Simulation summary

Within transition-state theory on optB88-vdW//r2SCAN+rVV10 (no better than guessing on published processes), the initial uptake of (cyclopentadienyl)tris(dimethylamido)hafnium after the inhibitor diethyl sulfide (100 Pa; a layer with a one-molecule gap in each cell wherever it stays) on bare Cu(111) surface relative to amorphous SiO₂ with 4.1 OH nm⁻² (P_prec = 10 Pa) (remark: r2SCAN+rVV10 missed its lab check on sticking probabilities; first steps on ideal surfaces, not a film's selectivity; one patch of a glass that a learned potential made; the slab has a lower form; this approach missed its lab check on selectivity; uptake on Cu(111) is rough) is found to have a log10 of the Cu(111)/SiO₂ uptake rate ratio at 150 °C of -0.1, a log10 of the Cu(111)/SiO₂ uptake rate ratio at 250 °C of -0.8 and a log10 of the Cu(111)/SiO₂ uptake rate ratio at 350 °C of -1.6.